Computed values

C49O(11-20) (space group R3m) | r²SCAN | work function 5.26 eV
Na3SbO (space group Pnnm) | r2SCAN+rVV10 | net magnetic moment 0.00 μB/atom
W3O8(SO4) (space group P1), (100) surface plane | HSE06, as a correction to r2SCAN+rVV10 (remark: from the mean of two unlike faces; the crystal distorts in a learned potential) | ionisation energy by HSE06 10.52 eV | electron affinity by HSE06 at the most stable face 7.84 eV
Li6MgTe4 (space group Cmcm), gap: HSE06, wavelength: 589, thickness: 500 | an independent-particle absorption spectrum (r2SCAN+rVV10, shifted to HSE06's gap) | computed height of the onset of absorption above the band gap 0.51 eV | refractive index at 589 nm 2.31 | birefringence at 589 nm 0.030